Compound, Case, Method, Remark, Result
the aqueous cleavage of the Si-H bond of Si(SiH3)3-H (a cluster model of silicon) by NH2O⁻, "3 further explicit waters, etchant at 1 mol/L, associative path", ωB97M-V/SMD//B3LYP-D4, this method missed its lab check, "E_elec(RC) rel. to isolated reactants -37.0 kJ/mol; ΔE‡_el (separated reactants → TS1, Si-O bond formation) -30.6 kJ/mol; electronic energy change on forming the intermediate adduct from the isolated reactants -47.8 kJ/mol; electronic energy of TS2 (Si–H bond cleavage and H transfer) relative to separated reactants 24.2 kJ/mol; electronic energy of the product complex relative to the isolated reactants -78.2 kJ/mol"
amorphous InGaZnO4 of low density (5.24 g/cm³), "Ga atom (neighbours O at 1.88, 1.90 and 1.92 Å; H at 1.58 Å; nearest metal In at 3.05 Å; 1.58 Å from the defect) at an O vacancy holding one H (charge +1; as H on metal; the missing O was bonded to 2 Ga and 1 Zn; nearest metals Ga at 1.8 Å, Ga at 2.1 Å, Zn at 2.7 Å, In at 3.6 Å and In at 3.9 Å)", r2SCAN meta-GGA, such values missed their lab check; a learned potential made the glass, gallium-71 quadrupolar coupling C_Q -23.6 MHz; asymmetry ηQ of the quadrupole coupling tensor 0.82
β-N4Si3, "As(Si), in its lowest form at each charge", r2SCAN meta-GGA, not checked against measurements, "relaxation volume in charge state +1 with the Fermi level at the valence band maximum 2.6 Å³; relaxation volume in charge state +1 with the Fermi level at the conduction band minimum 4.9 Å³; biaxial strain coefficient of the formation energy ((001) plane, tensile strain positive) in charge state +1, Fermi energy at the valence-band maximum -76 meV/%; strain derivative of the defect formation energy for uniaxial stress along [100] (tensile strain positive), charge state +1, EF at the VBM, minimum over defect orientations -25 meV/%; formation energy change per unit tensile strain under [100] uniaxial stress, highest value over orientations, q = +1, EF at the valence band maximum -17 meV/%"
Σ7 (321)[-111] symmetric tilt grain boundary in CsCl-type NiAl, -, RPBE, not checked against measurements, work of separation 2.44 J m⁻²